Task: estimate the PBE result for tetragonal Cu2MnSnO4 (I-42m).
Answer: magnetization M 0.58 μB per atom